Simulation summary

Within r2SCAN+rVV10, orthorhombic Cs<sub>2</sub>AgCrTe<sub>4</sub> (Fddd) is found to have a D<sub>calc</sub> of 5.19 g/cm3, an E<sub>compound</sub> − E<sub>competing</sub> phases of 140 meV atom⁻¹, a cohesive energy E<sub>c</sub> of 2.91 eV per atom and a Fermi-level density of states of 0.28 per eV per atom.

rosiaite-type strontium metaantimonate was studied in r2SCAN+rVV10, where its D<sub>calc</sub> equals 5.49 g/cm3, its E<sub>compound</sub> − E<sub>competing</sub> phases equals -86 meV atom⁻¹ and its cohesive energy E<sub>c</sub> equals 4.87 eV per atom.

orthorhombic Ba<sub>2</sub>NdN<sub>2</sub> (Immm) was studied in r2SCAN+rVV10, where its D<sub>calc</sub> equals 5.86 g/cm3, its E<sub>compound</sub> − E<sub>competing</sub> phases equals 243 meV atom⁻¹ and its Fermi-level density of states equals 0.25 per eV per atom.

orthorhombic CsBa<sub>2</sub>Au<sub>3</sub> (Cmcm) was studied in DFT (r2SCAN), where its D<sub>calc</sub> equals 7.73 g/cm3, its E<sub>compound</sub> − E<sub>competing</sub> phases equals 23 meV atom⁻¹, its cohesive energy E<sub>c</sub> equals 3.14 eV per atom and its Fermi-level density of states equals 0.56 per eV per atom.

Within DFT (r2SCAN), orthorhombic Mn<sub>3</sub>Os<sub>2</sub>Si (Immm) is found to have a D<sub>calc</sub> of 12.13 g/cm3, an E<sub>compound</sub> − E<sub>competing</sub> phases of 16 meV atom⁻¹, a cohesive energy E<sub>c</sub> of 5.30 eV per atom and a Fermi-level density of states of 0.38 per eV per atom.

Within DFT (r2SCAN), WRu3 (P-6m2) is found to have a D<sub>calc</sub> of 14.32 g/cm3, an E<sub>compound</sub> − E<sub>competing</sub> phases of 131 meV atom⁻¹, a cohesive energy E<sub>c</sub> of 6.63 eV per atom and a Fermi-level density of states of 0.98 per eV per atom.

Within DFT (r2SCAN), cubic FeHfTe (F-43m) is found to have a D<sub>calc</sub> of 11.03 g/cm3, an E<sub>compound</sub> − E<sub>competing</sub> phases of 282 meV atom⁻¹ and a cohesive energy E<sub>c</sub> of 4.77 eV per atom.

cubic SrCN<sub>2</sub> (strontium carbodiimide) (Pa-3) was studied in r2SCAN+rVV10, where its D<sub>calc</sub> equals 3.39 g/cm3, its E<sub>compound</sub> − E<sub>competing</sub> phases equals 10 meV atom⁻¹ and its cohesive energy E<sub>c</sub> equals 5.81 eV per atom.

Within r2SCAN+rVV10, CsCu4Ni20Ta4Te4 (P4/mmm) is found to have a D<sub>calc</sub> of 8.96 g/cm3, an E<sub>compound</sub> − E<sub>competing</sub> phases of 5 meV atom⁻¹, a cohesive energy E<sub>c</sub> of 5.08 eV per atom and a Fermi-level density of states of 0.25 per eV per atom.

orthorhombic Hf<sub>2</sub>NiSi<sub>4</sub>SbTe (Cmmm) was studied in DFT (r2SCAN), where its D<sub>calc</sub> equals 8.05 g/cm3, its E<sub>compound</sub> − E<sub>competing</sub> phases equals 36 meV atom⁻¹, its cohesive energy E<sub>c</sub> equals 5.08 eV per atom and its Fermi-level density of states equals 0.16 per eV per atom.

Within r2SCAN+rVV10, monoclinic ordered Ba<sub>0.5</sub>Sr<sub>0.5</sub>I<sub>2</sub> (P2/m) is found to have a D<sub>calc</sub> of 4.21 g/cm3, an E<sub>compound</sub> − E<sub>competing</sub> phases of 65 meV atom⁻¹ and a cohesive energy E<sub>c</sub> of 3.62 eV per atom.

orthorhombic LuHf<sub>2</sub>Pt<sub>3</sub>SnGeBi (C222<sub>1</sub>) was studied in DFT (r2SCAN), where its D<sub>calc</sub> equals 13.00 g/cm3, its E<sub>compound</sub> − E<sub>competing</sub> phases equals 44 meV atom⁻¹ and its cohesive energy E<sub>c</sub> equals 5.88 eV per atom.